Compound & Space group & Functional & α$_{dir}$(589 nm) [per μm] & Limiting efficiency of a 0.5-micrometre-thick solar cell based on the direct absorption spectrum [%] \\
\hline
Gd2CdS4 & Fd-3m & r2SCAN+rVV10 shifted to the HSE06 gap & 0.66 & 13.5 \\
cubic K$_{2}$ReBr$_{6}$ & - & r2SCAN+rVV10 shifted to the HSE06 gap & 0.00 & 3.1 \\
Ba$_{2}$ScVO$_{6}$ & Fm$\bar{3}$m & r2SCAN shifted to the HSE06 gap & 0.00 & 4.8 \\
zincblende GaAs & - & r2SCAN shifted to the HSE06 gap & 4.6 & 30.6 \\
Hf3N4 & Fd-3m & r2SCAN shifted to the HSE06 gap & 0.083 & 12.6 \\
Fr$_{2}$ReI$_{6}$ & Fm$\bar{3}$m & r2SCAN+rVV10 shifted to the HSE06 gap & 0.00 & 13.7 \\
LiGdAuAl & F-43m & r2SCAN shifted to the HSE06 gap & 70 & 8.6 \\
half-Heusler LiMgP & F$\bar{4}$3m & r2SCAN shifted to the HSE06 gap & 0.00 & 1.2 \\
Cs$_{2}$LiTlBr$_{6}$ & Fm$\bar{3}$m & r2SCAN+rVV10 shifted to the HSE06 gap & 3.9 & 18.4 \\
ZnSc$_{2}$S$_{4}$ & Fd$\bar{3}$m & r2SCAN shifted to the HSE06 gap & 0.39 & 12.6 \\
Sr$_{3}$BiI$_{3}$ & Pm$\bar{3}$m & r2SCAN+rVV10 shifted to the HSE06 gap & 6.1 & 25.5 \\
NaCl-type TbN & - & r2SCAN shifted to the HSE06 gap & 22 & 19.4 \\
Y$_{2}$Co$_{2}$O$_{7}$ & R$\bar{3}$ & r2SCAN+U shifted to the HSE06 gap & 3.0 & 22.1 \\
NaIn5S8 & F-43m & r2SCAN shifted to the HSE06 gap & 1.2 & 18.4 \\
Ra3AsBr3 & Pm-3m & r2SCAN+rVV10 shifted to the HSE06 gap & 12 & 30.2 \\
Fr$_{2}$TlSbBr$_{6}$ & Fm$\bar{3}$m & r2SCAN shifted to the HSE06 gap + SOC & 10 & 20.0 \\
NdMn$_{3}$V$_{4}$O$_{12}$ & R$\bar{3}$ & r2SCAN+U shifted to the HSE06 gap & 53 & 29.3 \\
Sr$_{2}$MnTiO$_{6}$ & Pm$\bar{3}$m & r2SCAN+U shifted to the HSE06 gap & 0.00 & 10.5 \\
spinel MnCr$_{2}$S$_{4}$ & Fd$\bar{3}$m & r2SCAN shifted to the HSE06 gap & 0.00 & 9.0 \\
Ra$_{2}$SrIrO$_{6}$ & Fm$\bar{3}$m & r2SCAN shifted to the HSE06 gap & 0.61 & 17.8 \\
Ga$_{8}$BiAs$_{7}$ & F$\bar{4}$3m & r2SCAN shifted to the HSE06 gap & 9.5 & 16.0 \\
Sr4HfP4 & P-43n & r2SCAN+rVV10 shifted to the HSE06 gap & 0.00 & 17.1 \\
ordered Cd$_{0.75}$Zn$_{0.25}$Te & P$\bar{4}$3m & r2SCAN shifted to the HSE06 gap + SOC & 3.5 & 29.4 \\
VRuAs & F$\bar{4}$3m & r2SCAN shifted to the HSE06 gap & 61 & 12.6 \\